First-principles data

Task: estimate the r²SCAN result for Y$_{3}$Ni$_{4}$P$_{4}$ (Immm, #71).
Answer: volume 15 Å³ per atom